First-principles data

When a neutral Sn vacancy (V_Sn) in TiNbZnSn (space group #47) (32-atom cell) is calculated with PBEsol, the density of states within about 0.4 eV of the Fermi energy is 0.604 states/eV per atom.
When a neutral Ta antisite on the W site (Ta_W) (next to 3 Se and 3 Te) in TaW3Se5Te3 (space group #6) (24-atom cell) is calculated with BEEF-vdW, the density of states within about 0.4 eV of the Fermi energy is 0.387 states/eV per atom.
We ran rev-vdW-DF2 on a neutral Nb vacancy (site 2 of 2) in Ti2Nb3CN4 (space group P-6m2) (40-atom cell) and found that its density of states within about 0.4 eV of the Fermi energy is 0.451 states/eV per atom.
We ran HSE06 on a neutral N vacancy (V_N) in Zr6CN (space group #163) (32-atom cell) and found that its density of states within about 0.4 eV of the Fermi energy is 0.658 states/eV per atom.